| formula | system | method | remark | solute energy at the most stable free-surface site on either side of the fracture, relative to substitutional solution in bulk Ru (negative = segregates) [eV] |
|---|---|---|---|---|
| Nb at the Σ7 (21-30)[0001] symmetric tilt grain boundary in hcp Ru | one solute atom per 0.61 nm² | r²SCAN | not checked against measurements; the host has moments that may be an artifact | -0.82 |